{"compound": "orthorhombic potassium aurate(III)", "space_group": "Cmcm, #63", "system": "+1.5% biaxial (001) strain at constant perpendicular cell length", "method": "r2SCAN", "static dielectric constant": 6}